cubic Cu₃Ge₅P₆ in I4̄3m; hybrid DFT (HSE06); theoretical band gap 1.1 eV
monoclinic Sr₅CaSn₂Se₄S₄ in Cm; G0W0 with spin-orbit coupling; theoretical band gap 1.1 eV